DFT results

Compound  Case  Theory  d(Si–As) for the bond to the leaving group [Å]  Silicon–oxygen distance in the new bond [Å]  Angle between the newly bound group and the leaving group at the reaction center [degrees]
second intermediate in the aqueous cleavage of the Si-As bond of SiF3-AsH2 (a cluster model of arsenic-doped silicon) by HF  3 further explicit waters, etchant at 1 mol/L, associative path; at this point: adduct  B3LYP-D4/C-PCM  2.450  2.030  90